Simulation summary

α-quartz SiO<sub>2</sub>(10-10) surface with vicinal silanols at 7.6 per square nanometre, O atom (bonded to O and Si of the surface) of reacted atomic O (turned into HO2 (with OH from the slab, on Si)), adsorbed at a surface density of 0.76 × 10¹⁴ per cm² by HSE06 ΔSCF on r2SCAN+rVV10 geometries (remark: not checked against measurements; other products may be lower; less sure, as electrons probably drifted into a level that the hole pulls down) => O 1s chemical shift referenced to the oxygen atom bonded to 2 H in the free H<sub>2</sub>O molecule -0.47 eV
amorphous Ga-Zn mixed oxide with a molar Ga-to-Zn ratio of 5:1, O atom (of a hydroxyl; neighbours Ga at 1.92 Å (which has 5 O), Zn at 2.04 Å (5 O); H at 0.963 Å; 0.96 Å from the defect) at interstitial H (charge -1; as a hydroxyl; nearest metals Zn at 2.5 Å, Ga at 2.5 Å, Ga at 2.5 Å, Ga at 2.6 Å and Ga at 2.8 Å) by HSE06 ΔSCF on r2SCAN geometries (remark: a learned potential made the glass; metals trap two of the electrons; includes a lasting rearrangement of the glass; without the cell's charged background, about 0.2 eV higher per unit of positive charge) => core-electron binding energy shift ΔCEBE of O 1s from the O mean in the defect-free film 0.81 eV
(001)-oriented monoclinic HfO<sub>2</sub> on amorphous SiO<sub>2</sub>, O atom (bonded to 4 Hf at 2.06 to 2.26 Å; 2.6 Å from the defect's centre; 2.4 Å into the monoclinic HfO2 from the interface) at an O vacancy (charge -2; 3.5 Å into the monoclinic HfO2 from the interface) in a stack by PBEsol ΔSCF on HSE06 geometries (remark: atoms' shifts narrowly missed their lab check; one small model of the interface) => O 1s core-level shift relative to the same atom in the defect-free structure -0.25 eV, initial-state contribution to the O 1s core-level shift relative to the same atom without the defect -0.14 eV, final-state (screening) contribution to the O 1s binding energy shift relative to the same atom in the defect-free structure -0.11 eV
C-type O<sub>3</sub>Y<sub>2</sub>, defect pair of Al at the Y position and Hf at the Y position, charge +1, on the Y site with 6 O at 2.25 to 2.33 Å and the Y site with 6 O at 2.28 Å, atom: O with 1 Hf at 2.05 Å and 2 Y at 2.21 to 2.26 Å, 2.0 Å from the defect by PBEsol ΔSCF on r2SCAN geometries (remark: such values missed their lab check) => binding-energy shift of the O 1s photoemission peak from its position in the defect-free material 0.06 eV
amorphous Ga<sub>2</sub>O<sub>3</sub>, O atom (neighbours Ga at 1.83 Å (which has 4 O), Ga at 1.85 Å (4 O); 3.94 Å from the defect) at an O vacancy holding one H (charge -1; as H on metal; the missing O was bonded to 3 Ga; nearest metals Ga at 1.4 Å, Ga at 1.7 Å, Ga at 2.1 Å, Ga at 3.1 Å and Ga at 3.5 Å) by LAK ΔSCF on r2SCAN geometries (remark: not checked against measurements; a learned potential made the glass; metals trap two of the electrons; without the cell's charged background, about 0.2 eV higher per unit of positive charge) => core-electron binding energy shift ΔCEBE of O 1s from the O mean in the defect-free film -0.51 eV
SiO<sub>2</sub>-covered 4H-SiC(1-100), O atom (bonded to 1 C at 1.47 Å and 1 Si at 1.65 Å with an angle of 128°; 5.0 Å from the defect's centre; 1.2 Å into the amorphous SiO2 from the interface) at an O vacancy (charge 0; 0.3 Å into the amorphous SiO2 from the interface) in a stack by r2SCAN ΔSCF on HSE06 geometries (remark: atoms' shifts narrowly missed their lab check; one small model of the interface) => O 1s core-level shift relative to the same atom in the defect-free structure 0.03 eV
amorphous La2O3 on amorphous HfO2, O atom (bonded to 3 La at 2.26 to 2.56 Å; 2.4 Å from the defect's centre; 5.3 Å into the amorphous La2O3 from the interface) at an O vacancy (charge +1; spin moment 1 μB; 3.5 Å into the amorphous La2O3 from the interface) in a stack by PBEsol ΔSCF on HSE06 geometries (remark: atoms' shifts narrowly missed their lab check; one small model of the interface; the mean of any spin-split line) => O 1s core-level shift relative to the same atom in the defect-free structure 0.06 eV
amorphous In-Ga-Zn-O (In:Ga:Zn = 3:2:1), O atom (neighbours Zn at 2.08 Å (which has 4 O), In at 2.15 Å (6 O), In at 2.18 Å (6 O), In at 2.23 Å (6 O); 2.7 Å from the defect) at an O vacancy (charge +2; the missing O was bonded to 1 Ga and 3 Zn; nearest metals Zn at 2.4 Å, Zn at 2.5 Å, Zn at 2.6 Å, Ga at 2.7 Å and In at 3.1 Å) by HSE06 ΔSCF on r2SCAN geometries (remark: not checked against measurements; a learned potential made the glass; without the cell's charged background, about 0.2 eV higher per unit of positive charge) => core-electron binding energy shift ΔCEBE of O 1s from the O mean in the defect-free film -0.11 eV
baddeleyite-type HfO<sub>2</sub>, defect pair of Ba at the Hf position and an O vacancy, charge 0, on the O site with 3 Hf at 2.04 to 2.14 Å, atom: O with 2 Hf at 1.95 to 2.05 Å and 1 Ba at 2.38 Å, 2.4 Å from the defect by HSE06 ΔSCF on r2SCAN geometries (remark: such values missed their lab check) => ΔE<sub>B</sub>(O 1s) relative to the same site in the perfect lattice -0.77 eV, O 1s binding energy minus its site-averaged value in the defect-free lattice -1.03 eV
amorphous InGaZnO4 of low density (5.53 g/cm³), O atom (neighbours Ga at 1.82 Å (which has 4 O), In at 2.13 Å (3 O), In at 2.20 Å (6 O); 2.95 Å from the defect) at an O vacancy with one H 2.7 Å away (charge -1; as H on metal; the missing O was bonded to 2 In and 1 Zn; the metals nearest to the vacant site are Zn at 1.7 Å, In at 1.7 Å, In at 2.3 Å, Zn at 3.2 Å and In at 3.3 Å) by LAK ΔSCF on r2SCAN geometries (remark: not checked against measurements; a learned potential made the glass; metals trap two of the electrons, and in HSE06 such forms are almost never as stable as charge +1; without the cell's charged background, about 0.2 eV higher per unit of positive charge) => core-electron binding energy shift ΔCEBE of O 1s from the O mean in the defect-free film -0.32 eV
amorphous In-Zn mixed oxide with a molar In-to-Zn ratio of 5:1, O atom (neighbours Zn at 1.98 Å (which has 4 O), In at 2.11 Å (5 O), In at 2.22 Å (6 O), In at 2.26 Å (4 O); 2.67 Å from the defect) at an O vacancy holding one H (charge +1; as H on metal; the missing O was bonded to 4 In; nearest metals In at 2.0 Å, In at 2.4 Å, In at 2.4 Å, In at 2.9 Å and In at 3.4 Å) by LAK ΔSCF on r2SCAN geometries (remark: not checked against measurements; a learned potential made the glass; without the cell's charged background, about 0.2 eV higher per unit of positive charge) => core-electron binding energy shift ΔCEBE of O 1s from the O mean in the defect-free film 0.70 eV
rhombohedral AlLaO<sub>3</sub>, defect pair of an Al vacancy and an O vacancy, charge -3, atom: O with 1 Al at 1.81 Å and 4 La at 2.40 to 2.70 Å, 2.0 Å from the defect by r2SCAN ΔSCF (remark: such values missed their lab check) => binding-energy shift of the O 1s photoemission peak from its position in the defect-free material -1.22 eV, initial-state O 1s binding-energy shift with respect to the pristine crystal -0.99 eV, final-state term of the O 1s CLS (referenced to the defect-free bulk) -0.23 eV